DFT results

Pt2GaAl3 [#115]; r2SCAN+rVV10; magnetic moment 0.00 μ_B/atom